DFT (PBE) predicts that an isolated sheet of Sb2S3 (R-3m) (number of layers: 3) has a computed minimum direct band gap of 0.401 eV. When bulk Sb2S3 (Pnma) is measured, the smallest direct gap is 1.72 eV (single crystal, optical absorption).